{"formula": "ordered Ba0.25Sr0.75", "sg": "P2/m", "xc": "r2SCAN meta-GGA", "nearest neighbours (Sr–Sr) [Å]": 4.21, "nearest neighbours (Ba–Sr) [Å]": 4.24}
{"formula": "HfRuB4", "sg": "Cmmm", "xc": "r2SCAN meta-GGA", "nearest neighbours (B–B) [Å]": 1.68, "nearest neighbours (Ru–B) [Å]": 2.20, "nearest neighbours (Hf–B) [Å]": 2.54}
{"formula": "Sr2CoGa6", "sg": "C2/m", "xc": "r2SCAN meta-GGA", "nearest neighbours (Co–Ga) [Å]": 2.37, "nearest neighbours (Sr–Ga) [Å]": 3.18}
{"formula": "Ba8Sb5I", "sg": "I-4", "xc": "r2SCAN+rVV10", "nearest neighbours (Ba–Sb) [Å]": 3.43, "nearest neighbours (Ba–I) [Å]": 3.64}
{"formula": "CeMnO4", "sg": "I-4m2", "xc": "r2SCAN+U", "nearest neighbours (Mn–O) [Å]": 1.86, "nearest neighbours (Ce–O) [Å]": 2.15}
{"formula": "MnNb4C2S4", "sg": "P2/m", "xc": "r2SCAN meta-GGA", "nearest neighbours (Nb–C) [Å]": 2.20, "nearest neighbours (Mn–S) [Å]": 2.49}
{"formula": "Tb4Si2O7S3", "sg": "I41/amd", "xc": "r2SCAN meta-GGA", "nearest neighbours (Si–O) [Å]": 1.62, "nearest neighbours (Tb–O) [Å]": 2.29, "nearest neighbours (Tb–S) [Å]": 2.78}
{"formula": "NiPtSnO6", "sg": "P4_2nm", "xc": "r2SCAN+U", "nearest neighbours (Pt–O) [Å]": 1.92, "nearest neighbours (Ni–O) [Å]": 1.99, "nearest neighbours (Sn–O) [Å]": 2.03}
{"formula": "FrGaO2", "sg": "Ima2", "xc": "r2SCAN meta-GGA", "nearest neighbours (Ga–O) [Å]": 1.84, "nearest neighbours (Fr–O) [Å]": 3.13}
{"formula": "CaPd4B", "sg": "Pnma", "xc": "r2SCAN meta-GGA", "nearest neighbours (Pd–B) [Å]": 2.06, "nearest neighbours (Ca–Pd) [Å]": 2.94}
{"formula": "CsScGeTe3", "sg": "P2_1/m", "xc": "r2SCAN+rVV10", "nearest neighbours (Ge–Te) [Å]": 2.66, "nearest neighbours (Sc–Te) [Å]": 2.89, "nearest neighbours (Cs–Te) [Å]": 3.78}
{"formula": "Fe3NiSb4", "sg": "P2/m", "xc": "r2SCAN meta-GGA", "nearest neighbours (Fe–Fe) [Å]": 2.55, "nearest neighbours (Fe–Ni) [Å]": 2.55, "nearest neighbours (Ni–Sb) [Å]": 2.64, "nearest neighbours (Fe–Sb) [Å]": 2.66}
{"formula": "ordered CdTe0.5S0.5", "sg": "P3m1", "xc": "r2SCAN+rVV10", "nearest neighbours (Cd–S) [Å]": 2.53, "nearest neighbours (Cd–Te) [Å]": 2.77}
{"formula": "Ni2RhPt3", "sg": "Cmmm", "xc": "r2SCAN meta-GGA", "nearest neighbours (Ni–Pt) [Å]": 2.61, "nearest neighbours (Ni–Rh) [Å]": 2.71}
{"formula": "Na2SmTbSe4", "sg": "P2/m", "xc": "r2SCAN+rVV10", "nearest neighbours (Tb–Se) [Å]": 2.88, "nearest neighbours (Sm–Se) [Å]": 2.91, "nearest neighbours (Na–Se) [Å]": 2.99}
{"formula": "LiPdGeO4", "sg": "Imma", "xc": "r2SCAN meta-GGA", "nearest neighbours (Ge–O) [Å]": 1.91, "nearest neighbours (Li–O) [Å]": 2.02, "nearest neighbours (Pd–O) [Å]": 2.03}
{"formula": "Zr4In2N", "sg": "I4_1/amd", "xc": "r2SCAN meta-GGA", "nearest neighbours (Zr–N) [Å]": 2.21, "nearest neighbours (Zr–In) [Å]": 3.12}
{"formula": "K2BiO3", "sg": "C2/m", "xc": "r2SCAN meta-GGA", "nearest neighbours (Bi–O) [Å]": 2.28, "nearest neighbours (K–O) [Å]": 2.60}
{"formula": "Sr2RhPtGa4", "sg": "Amm2", "xc": "r2SCAN meta-GGA", "nearest neighbours (Rh–Ga) [Å]": 2.55, "nearest neighbours (Pt–Ga) [Å]": 2.59, "nearest neighbours (Sr–Rh) [Å]": 3.02, "nearest neighbours (Sr–Pt) [Å]": 3.06}
{"formula": "DyRhGe2", "sg": "Immm", "xc": "r2SCAN meta-GGA", "nearest neighbours (Rh–Ge) [Å]": 2.43, "nearest neighbours (Ge–Ge) [Å]": 2.46, "nearest neighbours (Dy–Ge) [Å]": 2.95, "nearest neighbours (Dy–Rh) [Å]": 3.16}
{"formula": "Sr3Mg2In9", "sg": "Immm", "xc": "r2SCAN meta-GGA", "nearest neighbours (In–In) [Å]": 2.92, "nearest neighbours (Mg–In) [Å]": 2.98, "nearest neighbours (Sr–In) [Å]": 3.48}
{"formula": "Ca2CoRhO6", "sg": "P-1", "xc": "r2SCAN+U", "nearest neighbours (Co–O) [Å]": 1.90, "nearest neighbours (Rh–O) [Å]": 1.94, "nearest neighbours (Ca–O) [Å]": 2.30}
{"formula": "CaPd5Si", "sg": "P4/mmm", "xc": "r2SCAN meta-GGA", "nearest neighbours (Pd–Si) [Å]": 2.44, "nearest neighbours (Ca–Pd) [Å]": 2.83}
{"formula": "LaRh2PdGa4", "sg": "R-3m", "xc": "r2SCAN meta-GGA", "nearest neighbours (Rh–Ga) [Å]": 2.54, "nearest neighbours (Pd–Ga) [Å]": 2.59, "nearest neighbours (La–Ga) [Å]": 3.11}